Crystal & Symmetry & Theory & Magnetic moment per atom [μ_B/atom] \\
\hline
Cu$_2$CaSrN$_2$ & P-4m2 & r2SCAN & 0.00 \\
Mn3Al4Si3N10 & C2 & r2SCAN & 0.00 \\